First-principles data

1. Sr2TaVO6 [I4/m, tetragonal]: DFT-r2SCAN volume 12.4 A^3/atom
2. Ca3BN3 [P4/mmm]: r2SCAN+rVV10 crystal density 2.85 g/cm³, energy above the lowest-energy combination of other phases -61 meV/atom, cohesive energy Ec 5.22 eV per atom
3. ordered Ba0.5Sr0.5TiO3 [I4mm, tetragonal]: DFT-HSE06 ΔHf -3.24 eV per atom
4. Mg8Al8AsO8N7 [P1, triclinic]: DFT-HSE06 volume 11.7 A^3/atom
5. LiHf3N4 [I4/mmm, tetragonal]: DFT-r2SCAN volume 11.1 A^3/atom
6. Ba8Ti3Nb4O24 [P3m1, trigonal]: DFT-HSE06 computed electronic band gap 3.64 eV
7. O'3-NaNiO2 [C2/m]: DFT-HSE06 computed electronic band gap 2.43 eV
8. ErNi4P2 [P42/mnm, tetragonal]: DFT-r2SCAN ΔHf -0.88 eV per atom
9. VMo4Si3 (101) surface [I4/mcm, tetragonal]: DFT-r2SCAN work function φ 4.35 eV
10. In3Te2 [P4/nmm, tetragonal]: r2SCAN+rVV10 crystal density 6.82 g/cm³, energy above the lowest-energy combination of other phases 93 meV/atom, cohesive energy Ec 2.85 eV per atom, DOS at the Fermi level 0.41 per eV per atom
11. Sr15PdGe16O48 [Imm2, orthorhombic]: r2SCANh crystal density 6.39 g/cm³, energy above the lowest-energy combination of other phases 111 meV/atom
12. CrB-type HfAl [Cmcm]: DFT-r2SCAN volume 18.8 A^3/atom
13. Pb4GeTe5 [R-3m]: DFT-r2SCAN splitting between the top two valence bands at the VBM 0.28 eV
14. HfSb2 [C2/m, monoclinic]: DFT-r2SCAN ΔHf -0.42 eV per atom
15. PbSBr [C2/m]: r2SCAN+rVV10 ΔHf -0.72 eV per atom
16. cubic Laves phase HfCo2: DFT-r2SCAN crystal density 12.08 g/cm³, energy above the lowest-energy combination of other phases 24 meV/atom, cohesive energy Ec 5.56 eV per atom, DOS at the Fermi level 0.43 per eV per atom
17. Th3Ga2 (201) surface [P4/mbm, tetragonal]: DFT-r2SCAN r²SCAN ΔE_ads(H) -0.97 eV, r²SCAN ΔE_ads(N) -3.09 eV, r2SCAN-calculated ΔΔE_ads(H − N) 2.12 eV
18. Cs3In2I7 [C2/m, monoclinic]: DFT-HSE06 computed electronic band gap 2.36 eV
19. Sr4Ga6O12Se [I-43m, cubic]: DFT-HSE06 computed direct band gap 3.53 eV, computed energy gap including spin-orbit interaction 3.45 eV
20. spinel ZnFe2O4 [Fd-3m]: r2SCAN+U net spin moment 0.00 μ_B/atom
21. Hf3GaN (010) surface [Cmcm, orthorhombic]: the study of adsorption in HSE06 (starting from r2SCAN's structures) hydrogen adsorption energy calculated with the HSE06 hybrid functional -1.233 eV
22. DyPdGe [Imm2, orthorhombic]: DFT-r2SCAN crystal density 9.80 g/cm³, energy above the lowest-energy combination of other phases -53 meV/atom, DOS at the Fermi level 0.36 per eV per atom
23. Nb3AlC [Cmcm, orthorhombic]: DFT-PBEsol net spin moment 0.00 μ_B/atom
24. Ni8GaAs2 (001) surface [Immm, orthorhombic], spin-restricted: r2SCAN+rVV10 work function φ 4.87 eV
25. Hf2ZrGaN [Cmcm], (001) surface: DFT-r2SCAN specific surface energy 2.12 J/m2
26. BaCa2In6O12 (11-20) surface [P-6, hexagonal]: DFT-r2SCAN (remark: may be polar) specific surface energy 1.76 J/m2
27. KBS2 [R-3c, rhombohedral]: DFT-HSE06 computed direct band gap 3.76 eV
28. In2SbTe [P4/mmm, tetragonal]: r2SCAN+rVV10 (remark: 78% if the elements aren't told apart) fraction of the Wulff shape covered by the predominant {hkl} family 53 %
29. stannite-type Ag2ZnSnS4 (001) surface: DFT-r2SCAN ionization potential 5.29 eV
30. luzonite Ga0.75Al0.25As: DFT-r2SCAN clamped-ion permittivity ε∞ computed with the r2SCAN functional 10.69
31. Pr2Ni2Sn (112) surface [Immm, orthorhombic]: DFT-r2SCAN (remark: on (112), next to Ni and Pr) r2SCAN N2* dissociation barrier 0.95 eV, ΔE‡_diss from N2(g) (r²SCAN) 0.02 eV, r²SCAN co-adsorption energy of adjacent N2 fragments -1.96 eV, transition-state (TS) energy for N2 splitting at the r2SCAN level -0.042 eV
32. CaLaGa [P63/mmc]: DFT-r2SCAN G-modulus 29 GPa, elastic modulus 70 GPa